Relaxed structures from a DFT study of W on Zn's site in Zn4SeS3 (P-43m)

They can include metastable forms and reference structures, such as a clean host or a free molecule. Learned potentials proposed many of the starting structures, and made any amorphous part.

A periodic cell (S18Se6WZn23, charge +3, net moment 1 μB), relaxed in DD-RSH-CAM with forces of up to 0.22 eV/Å left:
48
Lattice="-5.4591 -5.4591 5.4591 -5.4591 5.4591 5.4591 -5.4591 0 -10.9182" pbc="T T T"
Zn -6.972 1.295 -6.769
Se -5.457 0.017 -5.45
S -8.201 2.748 -5.465
Se -10.866 -5.438 -5.394
S -8.253 -2.745 -5.38
Se -10.912 0.021 -5.445
Zn -9.516 1.404 -4.052
W -9.49 -4.058 -4.038
Zn -6.779 -1.318 -3.94
S -10.829 -2.751 -2.792
S -8.186 0.036 -2.722
S -2.72 -0.01 -2.7
S -10.93 2.749 -2.738
S -5.46 2.731 -2.715
Zn -12.229 1.285 -1.515
Zn -4.061 -1.381 -1.374
Zn -6.84 1.414 -1.373
Zn -6.745 -3.926 -1.291
Zn -9.399 -1.326 -1.317
Zn -9.6 3.968 -1.297
S -8.201 -2.744 0.035
Se -10.903 0.016 0.002
Se -5.474 -0.008 0.006
S -8.172 2.742 0.004
Zn -12.213 -1.488 1.319
Zn -9.514 -4.066 1.45
Zn -6.863 -1.382 1.411
Zn -9.465 1.403 1.412
Zn -4.13 1.411 1.399
Zn -6.867 4.08 1.41
Zn -1.5 -1.452 1.467
S -5.456 -2.761 2.709
S -13.707 0.018 2.675
S -8.177 -0.001 2.74
S -2.763 0.007 2.725
S -10.884 2.729 2.719
S -5.484 2.752 2.749
Zn -6.956 -3.954 3.978
Zn -9.514 -1.383 4.041
Zn -4.183 -1.34 3.98
Zn -6.869 1.405 4.056
Se -10.933 -0.026 5.439
S -8.223 -2.75 5.47
S -8.177 2.742 5.452
Zn -6.947 -1.338 6.745
Zn -9.535 1.403 6.796
S -8.209 0.004 8.162
Zn -9.467 -1.452 9.436

A periodic cell (S18Se6WZn23, charge +2, net moment 2 μB), relaxed in DD-RSH-CAM with forces of up to 0.13 eV/Å left:
48
Lattice="-5.4591 -5.4591 5.4591 -5.4591 5.4591 5.4591 -5.4591 0 -10.9182" pbc="T T T"
Zn -6.919 1.333 -6.81
Se -10.911 0.01 -5.457
Se -5.454 0.003 -5.457
S -8.191 2.732 -5.465
Se -10.9 -5.441 -5.442
S -8.198 -2.744 -5.442
Zn -9.513 1.393 -4.059
W -9.494 -4.047 -4.046
Zn -6.802 -1.349 -3.984
S -10.893 -2.748 -2.748
S -8.185 0.015 -2.727
S -2.719 -0.004 -2.715
S -10.92 2.732 -2.736
S -5.46 2.728 -2.721
Zn -12.266 1.329 -1.468
Zn -4.057 -1.385 -1.386
Zn -6.844 1.404 -1.384
Zn -6.792 -3.989 -1.34
Zn -9.443 -1.355 -1.346
Zn -9.566 3.994 -1.337
S -8.192 -2.741 0.017
Se -10.91 0.003 0
Se -5.464 -0.005 0.003
S -8.174 2.736 0
Zn -12.252 -1.463 1.35
Zn -9.513 -4.063 1.428
Zn -6.86 -1.387 1.402
Zn -1.453 -1.443 1.442
Zn -9.487 1.4 1.405
Zn -4.098 1.406 1.396
Zn -6.859 4.073 1.404
S -5.456 -2.749 2.711
S -13.659 0.017 2.715
S -8.18 0.001 2.732
S -2.741 -0.002 2.723
S -10.895 2.727 2.725
S -5.469 2.744 2.74
Zn -6.91 -4 4.012
Zn -9.513 -1.386 4.044
Zn -4.138 -1.36 3.997
Zn -6.862 1.402 4.053
Se -10.923 -0.016 5.446
S -8.209 -2.741 5.459
S -8.175 2.738 5.451
Zn -6.917 -1.357 6.776
Zn -9.525 1.402 6.817
S -8.197 -0.004 8.171
Zn -9.478 -1.442 9.467

A periodic cell (S18Se6WZn23, charge +1, net moment 3 μB), relaxed in DD-RSH-CAM with forces of up to 0.20 eV/Å left:
48
Lattice="-5.4591 -5.4591 5.4591 -5.4591 5.4591 5.4591 -5.4591 0 -10.9182" pbc="T T T"
Zn -6.863 -1.395 -9.509
Zn -6.969 1.323 -6.766
S -8.132 -2.811 -5.493
Se -10.904 -0.033 -5.456
Se -5.443 -0.011 -5.468
Se -10.864 -5.407 -5.425
S -8.223 2.737 -5.426
Zn -6.813 -1.411 -4.056
Zn -9.527 1.377 -4.049
W -9.578 -3.883 -3.948
S -8.18 -0.032 -2.75
S -10.894 2.75 -2.752
S -2.711 -0.01 -2.722
S -5.458 2.718 -2.74
S -11.073 -2.676 -2.602
Zn -12.244 1.353 -1.475
Zn -6.82 -4.044 -1.396
Zn -14.953 -1.4 -1.411
Zn -4.047 -1.393 -1.39
Zn -6.851 1.383 -1.411
Zn -9.502 4.065 -1.414
Zn -9.471 -1.371 -1.347
S -8.179 -2.755 -0.001
Se -10.894 0.014 0.003
Se -5.461 -0.006 -0.002
S -8.17 2.741 -0.029
Zn -9.508 -4.073 1.412
Zn -12.273 -1.422 1.362
Zn -6.859 -1.397 1.395
Zn -9.484 1.416 1.395
Zn -4.09 1.397 1.409
Zn -6.849 4.057 1.395
S -13.643 0.04 2.648
S -5.466 -2.744 2.718
S -8.179 0.001 2.726
S -2.751 -0.023 2.731
S -10.89 2.728 2.729
S -5.46 2.742 2.751
Zn -6.877 -4.041 4.046
Zn -9.519 -1.401 4.037
Zn -4.073 -1.431 4.044
Zn -6.846 1.383 4.063
Se -10.916 -0.012 5.442
S -8.214 -2.749 5.453
S -8.159 2.739 5.455
Zn -6.941 -1.362 6.806
Zn -9.527 1.416 6.826
S -8.209 0.018 8.176

A periodic cell (S18Se6WZn23), relaxed in DD-RSH-CAM:
48
Lattice="-5.4591 -5.4591 5.4591 -5.4591 5.4591 5.4591 -5.4591 0 -10.9182" pbc="T T T"
Zn -6.864 1.394 -6.863
S -8.174 -2.733 -5.464
Se -10.907 -0.016 -5.468
Se -5.438 -0.002 -5.485
S -8.184 2.722 -5.466
W -9.498 -4.053 -4.056
Zn -6.833 -1.388 -4.076
Zn -9.511 1.384 -4.071
S -10.904 -2.731 -2.735
S -8.178 -0.007 -2.741
S -2.721 -0.015 -2.743
S -10.906 2.723 -2.745
S -5.444 2.712 -2.739
Zn -6.834 -4.067 -1.396
Zn -9.51 -1.39 -1.395
Zn -4.053 -1.408 -1.409
Zn -12.301 1.394 -1.424
Zn -6.848 1.387 -1.409
Zn -9.499 4.038 -1.407
S -8.177 -2.737 -0.012
Se -10.918 -0.001 -0.002
Se -5.45 -0.012 -0.01
S -8.178 2.71 -0.006
Zn -9.503 -4.07 1.384
Zn -12.3 -1.422 1.394
Zn -6.851 -1.407 1.389
Zn -9.515 1.39 1.398
Zn -4.051 1.391 1.382
Zn -6.85 4.046 1.389
S -5.455 -2.738 2.72
S -13.632 0 2.719
S -8.181 -0.011 2.721
S -2.719 -0.007 2.71
S -10.911 2.725 2.719
S -5.454 2.712 2.717
Zn -6.86 -4.07 4.043
Zn -9.511 -1.408 4.049
Zn -4.048 -1.401 4.036
Zn -4.061 4.04 4.044
Zn -6.849 1.383 4.054
S -8.181 -2.737 5.446
S -8.186 2.712 5.446
Se -10.906 -0.016 5.457
Zn -6.858 4.04 6.841
Zn -6.863 -1.4 6.852
Zn -9.517 1.39 6.855
S -8.188 -0.008 8.184
Se -10.91 -0.007 10.908

A periodic cell (S18Se6WZn23, net moment 4 μB), relaxed in DD-RSH-CAM:
48
Lattice="-5.4591 -5.4591 5.4591 -5.4591 5.4591 5.4591 -5.4591 0 -10.9182" pbc="T T T"
Zn -6.815 -1.356 -9.559
Zn -6.992 1.304 -6.769
S -8.044 -2.777 -5.591
Se -10.893 -0.08 -5.457
Se -5.465 -0.027 -5.455
Se -10.857 -5.355 -5.409
S -8.239 2.739 -5.444
Zn -9.518 1.371 -4.067
Zn -6.853 -1.468 -4.042
W -9.404 -3.743 -3.877
S -8.174 -0.019 -2.753
S -10.883 2.743 -2.782
S -5.466 2.725 -2.76
S -2.723 -0.022 -2.748
S -11.12 -2.719 -2.585
Zn -12.206 1.318 -1.514
Zn -6.844 -4.044 -1.411
Zn -9.465 -1.476 -1.444
Zn -4.028 -1.414 -1.398
Zn -6.855 1.389 -1.426
Zn -9.514 4.073 -1.421
S -8.172 -2.758 0.015
Se -10.853 -0.025 -0.034
Se -5.459 -0.017 -0.021
S -8.176 2.734 -0.031
Zn -12.294 -1.397 1.345
Zn -9.525 -4.079 1.391
Zn -6.853 -1.405 1.393
Zn -9.488 1.392 1.378
Zn -4.083 1.395 1.393
Zn -6.842 4.044 1.385
S -5.467 -2.762 2.705
S -13.615 0.012 2.698
S -8.17 -0.008 2.727
S -2.758 -0.034 2.702
S -10.871 2.708 2.73
S -5.452 2.731 2.746
Zn -6.857 -4.098 4.043
Zn -4.05 -1.465 4.016
Zn -9.53 -1.406 4.031
Zn -6.826 1.366 4.07
S -8.217 -2.765 5.419
Se -10.908 -0.009 5.445
S -8.143 2.725 5.456
Zn -6.934 -1.429 6.817
Zn -9.505 1.404 6.828
S -8.201 -0.012 8.158
Zn -9.547 -1.351 9.541

A periodic cell (S18Se6WZn23, charge -1, net moment 3 μB), relaxed in DD-RSH-CAM:
48
Lattice="-5.4591 -5.4591 5.4591 -5.4591 5.4591 5.4591 -5.4591 0 -10.9182" pbc="T T T"
Zn -6.943 1.328 -6.864
Zn -9.494 -1.494 -6.767
Se -5.356 0.028 -5.558
Se -10.92 -0.015 -5.453
S -8.229 2.69 -5.497
S -8.099 -2.821 -5.397
Se -10.851 -5.365 -5.321
Zn -6.749 -1.368 -4.103
Zn -12.295 4.063 -4.054
Zn -9.527 1.395 -4.035
W -9.39 -3.832 -3.636
S -8.093 0.046 -2.797
S -11.236 -2.618 -2.749
S -2.689 -0.053 -2.683
S -10.941 2.7 -2.709
S -5.417 2.682 -2.736
Zn -7.272 -3.721 -1.768
Zn -9.142 -1.81 -1.745
Zn -9.44 3.992 -1.456
Zn -4.043 -1.441 -1.381
Zn -15.019 -1.349 -1.351
Zn -12.25 1.267 -1.368
Zn -6.832 1.404 -1.389
Se -10.707 -0.168 -0.197
Se -5.453 -0.027 0.02
S -8.156 2.712 0.014
S -8.106 -2.699 0.226
Zn -12.128 -1.519 1.198
Zn -9.537 1.312 1.324
Zn -6.803 4.121 1.333
Zn -9.448 -4.1 1.446
Zn -4.077 1.388 1.427
Zn -6.809 -1.357 1.542
S -13.508 -0.238 2.568
S -2.783 -0.08 2.748
S -10.837 2.729 2.669
S -5.457 2.768 2.728
S -5.447 -2.761 2.816
S -8.194 0.041 2.781
Zn -6.864 -4.091 4.129
Zn -9.621 -1.326 4.069
Zn -6.845 1.435 4.067
Se -11.071 0.144 5.309
S -8.293 -2.733 5.416
S -8.176 2.719 5.499
Zn -7.061 -1.306 6.758
Zn -9.635 1.384 6.799
S -8.285 0.054 8.187

A periodic cell (S18Se6WZn23, charge -2, net moment 4 μB), relaxed in DD-RSH-CAM:
48
Lattice="-5.4591 -5.4591 5.4591 -5.4591 5.4591 5.4591 -5.4591 0 -10.9182" pbc="T T T"
Zn -6.895 1.342 -6.866
Zn -9.478 -1.452 -6.818
S -8.097 -2.748 -5.503
Se -10.91 -0.011 -5.463
Se -5.386 0.01 -5.5
S -8.222 2.688 -5.494
Se -10.843 -5.383 -5.352
Zn -6.811 -1.407 -4.082
Zn -9.519 1.409 -4.042
Zn -12.271 4.084 -4.049
W -9.343 -3.895 -3.674
S -11.215 -2.666 -2.756
S -8.119 0.06 -2.773
S -2.676 -0.044 -2.676
S -10.94 2.692 -2.72
S -5.409 2.679 -2.727
Zn -7.319 -3.701 -1.821
Zn -9.16 -1.859 -1.809
Zn -15.001 -1.357 -1.357
Zn -4.037 -1.434 -1.381
Zn -12.265 1.295 -1.358
Zn -6.847 1.419 -1.389
Zn -9.484 3.987 -1.413
Se -10.743 -0.165 -0.182
Se -5.453 -0.017 0.016
S -8.171 2.689 0.05
S -8.128 -2.694 0.221
Zn -12.167 -1.49 1.243
Zn -9.561 1.293 1.339
Zn -6.808 4.114 1.334
Zn -9.452 -4.104 1.441
Zn -4.064 1.412 1.404
Zn -6.827 -1.358 1.523
S -13.52 -0.308 2.673
S -2.768 -0.033 2.712
S -10.824 2.729 2.685
S -5.457 2.763 2.727
S -5.444 -2.744 2.791
S -8.195 0.036 2.792
Zn -6.836 -4.08 4.128
Zn -9.621 -1.331 4.082
Zn -6.845 1.432 4.078
Se -11.069 0.14 5.32
S -8.263 -2.713 5.414
S -8.172 2.728 5.505
Zn -6.996 -1.325 6.804
Zn -9.624 1.375 6.801
S -8.274 0.052 8.18

A periodic cell (S18Se6WZn23, charge -4, net moment 2 μB), relaxed in DD-RSH-CAM with forces of up to 0.10 eV/Å left:
48
Lattice="-5.4591 -5.4591 5.4591 -5.4591 5.4591 5.4591 -5.4591 0 -10.9182" pbc="T T T"
Zn -6.725 -1.278 -9.49
Zn -6.883 1.253 -6.75
S -8.097 -2.786 -5.777
S -8.223 2.72 -5.494
Se -10.873 -0.037 -5.417
Se -10.732 -5.236 -5.278
Se -5.57 -0.155 -5.285
Zn -4.069 1.328 -4.079
Zn -9.474 1.445 -4.016
W -9.182 -3.641 -3.749
Zn -7.311 -1.802 -3.747
S -11.243 -2.803 -2.68
S -2.651 0.031 -2.656
S -10.925 2.713 -2.732
S -8.102 0.255 -2.638
Zn -7.355 -3.698 -1.897
Zn -9.225 -1.809 -1.879
Zn -12.232 1.239 -1.451
Zn -3.959 -1.377 -1.338
Zn -14.988 -1.279 -1.306
Zn -6.8 1.579 -1.343
Zn -9.574 4.049 -1.315
Se -10.762 -0.139 -0.117
Se -5.439 0.041 0.032
S -8.158 2.769 0.118
S -8.172 -2.714 0.19
Zn -12.264 -1.404 1.317
Zn -9.565 1.36 1.382
Zn -4.041 1.462 1.422
Zn -6.788 4.162 1.39
Zn -6.875 -1.358 1.453
S -10.833 -2.696 2.718
S -5.478 -2.727 2.711
S -13.674 -0.284 2.709
S -2.779 -0.01 2.7
S -8.138 0.072 2.794
S -10.7 2.752 2.811
S -5.435 2.801 2.775
Zn -4.058 -1.455 4.028
Zn -6.766 -4.062 4.147
Zn -9.576 -1.282 4.067
Zn -6.794 1.433 4.134
Se -11.033 0.146 5.342
S -8.252 -2.707 5.381
S -8.091 2.783 5.55
Zn -6.916 -1.458 6.835
Zn -9.568 1.398 6.797
S -8.248 -0.016 8.105

A periodic cell (S18Se6WZn23, charge -3, net moment 3 μB), relaxed in DD-RSH-CAM:
48
Lattice="-5.4591 -5.4591 5.4591 -5.4591 5.4591 5.4591 -5.4591 0 -10.9182" pbc="T T T"
Zn -6.744 -1.297 -9.503
Zn -6.853 1.302 -6.773
S -8.112 -2.749 -5.764
Se -10.892 -0.026 -5.461
S -8.22 2.72 -5.489
Se -10.762 -5.277 -5.325
Se -5.567 -0.142 -5.318
Zn -4.095 1.299 -4.05
Zn -9.492 1.416 -4.045
W -9.203 -3.691 -3.76
Zn -7.217 -1.851 -3.755
S -11.209 -2.734 -2.723
S -2.664 0.001 -2.672
S -8.163 0.115 -2.694
S -10.903 2.723 -2.745
Zn -7.322 -3.71 -1.8
Zn -9.232 -1.866 -1.746
Zn -12.232 1.274 -1.452
Zn -6.86 1.474 -1.387
Zn -3.979 -1.387 -1.345
Zn -14.986 -1.303 -1.34
Zn -9.564 4.058 -1.323
Se -10.782 -0.138 -0.126
Se -5.458 0.021 0.016
S -8.17 2.734 0.072
S -8.177 -2.737 0.232
Zn -12.258 -1.41 1.311
Zn -9.559 1.336 1.357
Zn -4.059 1.455 1.396
Zn -6.805 4.133 1.362
Zn -6.864 -1.352 1.469
S -10.888 -2.738 2.721
S -5.47 -2.729 2.71
S -13.643 -0.229 2.715
S -2.75 0.029 2.684
S -8.17 0.052 2.786
S -10.719 2.715 2.799
S -5.446 2.79 2.753
Zn -4.048 -1.413 3.988
Zn -6.79 -4.064 4.116
Zn -9.61 -1.313 4.056
Zn -6.825 1.438 4.1
Se -11.048 0.133 5.335
S -8.261 -2.712 5.369
S -8.109 2.772 5.535
Zn -6.948 -1.413 6.796
Zn -9.58 1.391 6.785
S -8.245 0.007 8.113

A periodic cell (S18Se6WZn23, net moment 2 μB), relaxed in DD-RSH-CAM:
48
Lattice="-5.4591 -5.4591 5.4591 -5.4591 5.4591 5.4591 -5.4591 0 -10.9182" pbc="T T T"
Zn -9.504 -1.448 -6.848
Zn -6.927 1.353 -6.823
Se -5.432 -0.005 -5.489
Se -10.849 -5.411 -5.407
S -8.211 -2.796 -5.416
S -8.215 2.718 -5.447
Zn -6.841 -1.419 -4.105
Zn -9.535 1.388 -4.045
W -9.596 -3.924 -3.824
S -8.166 -0.014 -2.755
S -5.447 -2.72 -2.736
S -2.699 -0.012 -2.727
S -10.92 2.73 -2.727
S -5.432 2.696 -2.746
S -11.093 -2.581 -2.624
Zn -6.841 -4.072 -1.425
Zn -14.974 -1.381 -1.392
Zn -9.486 -1.359 -1.374
Zn -4.047 -1.396 -1.403
Zn -12.324 1.401 -1.403
Zn -6.844 1.384 -1.414
Zn -9.488 4.054 -1.427
S -8.178 -2.748 -0.022
Se -10.907 0.021 0.002
Se -5.451 -0.006 -0.001
S -8.17 2.725 -0.017
Zn -9.49 -4.084 1.391
Zn -12.272 -1.445 1.363
Zn -6.861 -1.402 1.387
Zn -9.507 1.412 1.399
Zn -4.06 1.391 1.409
Zn -6.841 4.053 1.385
S -5.473 -2.728 2.724
S -13.593 -0.034 2.67
S -8.182 0.001 2.72
S -2.736 -0.037 2.722
S -5.449 2.737 2.734
Zn -9.516 -1.408 4.037
Zn -6.831 -4.076 4.075
Zn -6.842 1.391 4.053
S -8.205 -2.749 5.442
Se -10.907 -0.004 5.441
Se -5.445 -0.015 5.446
S -8.172 2.729 5.445
Zn -6.946 -1.335 6.8
Zn -9.535 1.426 6.842
Zn -6.831 4.064 6.828
S -8.224 0.038 8.183

A periodic cell (S18Se6WZn23, net moment 4 μB), relaxed in DD-RSH-CAM:
48
Lattice="-5.4591 -5.4591 5.4591 -5.4591 5.4591 5.4591 -5.4591 0 -10.9182" pbc="T T T"
Zn -9.529 -1.456 -6.846
Zn -6.971 1.323 -6.81
S -8.118 -2.783 -5.478
Se -10.914 -0.029 -5.452
Se -5.442 -0.011 -5.492
S -8.234 2.726 -5.453
Se -10.857 -5.363 -5.36
Zn -6.836 -1.418 -4.059
Zn -9.535 1.394 -4.048
W -9.466 -3.776 -3.757
S -8.165 0.005 -2.759
S -2.707 -0.017 -2.731
S -10.919 2.736 -2.743
S -5.435 2.701 -2.748
S -11.171 -2.598 -2.609
Zn -6.862 -4.038 -1.444
Zn -9.454 -1.444 -1.448
Zn -4.039 -1.398 -1.396
Zn -12.264 1.344 -1.434
Zn -6.845 1.394 -1.41
Zn -9.493 4.054 -1.435
S -8.17 -2.749 0.009
Se -10.852 -0.022 -0.028
Se -5.459 -0.008 -0.002
S -8.167 2.737 -0.021
Zn -12.248 -1.457 1.324
Zn -9.497 -4.09 1.391
Zn -6.858 -1.4 1.404
Zn -9.499 1.406 1.383
Zn -4.079 1.391 1.414
Zn -6.834 4.062 1.383
S -5.481 -2.747 2.733
S -2.766 -0.051 2.725
S -13.562 -0.049 2.665
S -8.182 0.006 2.723
S -10.88 2.733 2.721
S -5.455 2.742 2.745
Zn -9.529 -1.394 4.036
Zn -6.845 -4.096 4.085
Zn -6.841 1.389 4.057
S -8.233 -2.758 5.432
Se -10.919 0.011 5.431
S -8.168 2.726 5.452
Zn -6.997 -1.344 6.789
Zn -9.541 1.423 6.838
Zn -6.838 4.079 6.827
S -8.24 0.03 8.191
Zn -9.56 -1.351 9.562

A periodic cell (S18Se6WZn23, charge -1, net moment 5 μB), relaxed in DD-RSH-CAM:
48
Lattice="-5.4591 -5.4591 5.4591 -5.4591 5.4591 5.4591 -5.4591 0 -10.9182" pbc="T T T"
Zn -6.89 1.353 -6.85
S -8.121 -2.691 -5.608
Se -5.451 -0.027 -5.461
S -8.215 2.705 -5.477
Se -10.813 -5.359 -5.368
Zn -6.893 -1.459 -4.067
Zn -9.518 1.385 -4.073
Zn -12.257 4.101 -4.095
W -9.259 -3.842 -3.775
S -10.915 2.705 -2.763
S -11.096 -2.675 -2.692
S -8.175 0.003 -2.748
S -2.685 -0.02 -2.72
S -5.416 2.674 -2.745
Zn -6.959 -4.026 -1.521
Zn -9.487 -1.493 -1.497
Zn -15.003 -1.355 -1.362
Zn -4.038 -1.411 -1.408
Zn -12.294 1.353 -1.44
Zn -6.853 1.391 -1.413
Zn -9.534 3.987 -1.377
S -8.187 -2.74 0.014
Se -10.881 -0.042 -0.043
Se -5.453 -0.014 -0.008
S -8.169 2.684 0.029
Zn -12.261 -1.475 1.34
Zn -9.484 -4.111 1.389
Zn -6.866 -1.405 1.395
Zn -9.526 1.355 1.391
Zn -4.061 1.415 1.383
Zn -6.829 4.065 1.369
S -5.476 -2.738 2.713
S -8.181 -0.009 2.737
S -2.737 -0.001 2.677
S -10.882 2.724 2.714
S -5.449 2.743 2.73
S -13.562 -0.221 2.773
Zn -9.548 -1.395 4.047
Zn -4.059 -1.399 4.006
Zn -6.81 -4.091 4.101
Zn -6.842 1.398 4.056
S -8.21 -2.733 5.42
Se -10.947 0.04 5.405
Se -5.456 -0.026 5.443
S -8.159 2.738 5.457
Zn -6.926 -1.376 6.827
Zn -9.54 1.412 6.824
S -8.239 0.016 8.164

A periodic cell (S18Se6WZn23, charge +1, net moment 1 μB), relaxed in DD-RSH-CAM:
48
Lattice="-5.4591 -5.4591 5.4591 -5.4591 5.4591 5.4591 -5.4591 0 -10.9182" pbc="T T T"
Zn -6.893 1.374 -6.834
Se -10.918 0.006 -5.456
Se -5.446 0.018 -5.464
S -8.194 2.736 -5.464
Se -10.909 -5.449 -5.435
S -8.194 -2.718 -5.436
Zn -9.521 1.399 -4.058
W -9.489 -4.047 -4.026
Zn -6.825 -1.357 -4.033
S -10.904 -2.718 -2.737
S -5.45 -2.72 -2.733
S -8.186 0.015 -2.727
S -2.718 -0.001 -2.712
S -10.925 2.737 -2.73
S -5.456 2.725 -2.723
Zn -6.821 -4.012 -1.365
Zn -9.488 -1.362 -1.367
Zn -4.06 -1.389 -1.387
Zn -12.301 1.376 -1.433
Zn -6.851 1.402 -1.388
Zn -9.541 4.024 -1.362
S -8.193 -2.729 0.007
Se -10.922 0.015 0.003
Se -5.462 0 0.007
S -8.182 2.732 0.005
Zn -9.505 -4.059 1.418
Zn -12.277 -1.437 1.375
Zn -6.862 -1.389 1.404
Zn -1.434 -1.415 1.415
Zn -9.507 1.404 1.408
Zn -4.08 1.407 1.402
Zn -6.86 4.068 1.406
S -5.462 -2.736 2.724
S -13.642 -0.006 2.727
S -8.189 0.002 2.732
S -2.737 0.005 2.73
S -5.468 2.738 2.739
Zn -6.884 -4.023 4.045
Zn -4.095 -1.378 4.03
Zn -9.519 -1.391 4.054
Zn -6.864 1.4 4.06
S -8.202 -2.73 5.464
Se -10.926 -0.007 5.453
S -8.188 2.731 5.457
Zn -6.894 -1.373 6.829
Zn -9.53 1.404 6.841
S -8.201 0.007 8.185
Zn -9.512 -1.41 9.495

A periodic cell (S18Se6WZn23, charge +1, net moment 3 μB), relaxed in HSE06 with forces of up to 0.10 eV/Å left:
48
Lattice="-5.4591 -5.4591 5.4591 -5.4591 5.4591 5.4591 -5.4591 0 -10.9182" pbc="T T T"
Zn -6.856 1.391 -6.879
S -8.278 -2.7 -5.475
Se -5.468 0.003 -5.461
S -8.187 2.718 -5.485
Se -10.89 -5.386 -5.447
Zn -6.871 -1.373 -4.051
Zn -9.523 1.396 -4.064
W -9.351 -4.16 -3.923
S -10.898 -2.726 -2.818
S -5.479 -2.723 -2.739
S -8.197 0.011 -2.724
S -2.715 -0.004 -2.721
S -10.94 2.725 -2.733
S -5.439 2.704 -2.718
Zn -9.517 -1.375 -1.396
Zn -4.067 -1.385 -1.403
Zn -12.338 1.399 -1.413
Zn -6.855 1.398 -1.384
Zn -6.804 -4.011 -1.326
Zn -9.581 3.948 -1.302
S -8.215 -2.721 -0.001
Se -10.938 0.003 -0.004
Se -5.462 -0.002 0.003
S -8.181 2.692 0.047
Zn -9.504 -4.078 1.413
Zn -12.252 -1.495 1.352
Zn -6.874 -1.384 1.393
Zn -1.405 -1.393 1.401
Zn -9.529 1.38 1.427
Zn -4.074 1.42 1.383
Zn -6.857 4.062 1.412
S -5.466 -2.719 2.7
S -8.201 -0.003 2.733
S -2.724 0.024 2.702
S -5.455 2.745 2.744
S -13.545 -0.16 2.866
Zn -6.878 -4.007 4.029
Zn -4.115 -1.337 3.993
Zn -6.876 1.417 4.042
Zn -9.519 -1.393 4.053
S -8.196 -2.719 5.45
Se -5.47 0.031 5.44
S -8.178 2.756 5.447
Se -10.907 -0.011 5.471
Zn -6.89 -1.355 6.803
Zn -9.513 1.422 6.84
S -8.198 0.013 8.181
Zn -9.506 -1.4 9.502

A periodic cell (S18Se6WZn23, charge +1, net moment 3 μB), relaxed in DD-RSH-CAM with forces of up to 0.36 eV/Å left:
48
Lattice="-5.4591 -5.4591 5.4591 -5.4591 5.4591 5.4591 -5.4591 0 -10.9182" pbc="T T T"
Zn -6.87 -1.394 -9.495
Zn -6.932 1.352 -6.782
S -8.048 -2.68 -5.612
Se -10.882 -5.4 -5.406
Se -10.915 -0.034 -5.446
Se -5.447 0.015 -5.437
S -8.212 2.745 -5.435
W -9.422 -3.897 -4.142
Zn -9.509 1.376 -4.066
Zn -6.8 -1.366 -4.011
S -10.887 2.74 -2.766
S -10.953 -2.809 -2.675
S -8.211 -0.036 -2.721
S -2.732 -0.007 -2.711
S -5.494 2.735 -2.718
Zn -12.223 1.319 -1.518
Zn -6.848 -4.045 -1.361
Zn -14.972 -1.395 -1.399
Zn -9.52 -1.411 -1.351
Zn -4.061 -1.4 -1.382
Zn -6.879 1.385 -1.393
Zn -9.552 4.037 -1.359
S -8.196 -2.742 0.021
Se -10.929 -0.006 0.013
Se -5.472 0 0.004
S -8.191 2.731 0.006
Zn -9.523 -4.045 1.438
Zn -12.332 -1.394 1.413
Zn -6.86 -1.398 1.405
Zn -9.503 1.39 1.41
Zn -4.087 1.419 1.393
Zn -6.865 4.058 1.412
S -5.462 -2.755 2.717
S -13.723 0.046 2.731
S -8.181 -0.006 2.741
S -2.741 0.018 2.716
S -10.914 2.713 2.743
S -5.465 2.74 2.754
Zn -6.879 -4.047 4.047
Zn -4.106 -1.365 3.983
Zn -9.525 -1.402 4.052
Zn -6.855 1.388 4.073
S -8.198 -2.734 5.451
Se -10.923 -0.017 5.456
S -8.167 2.738 5.467
Zn -6.876 -1.429 6.849
Zn -9.513 1.397 6.828
S -8.197 -0.022 8.165
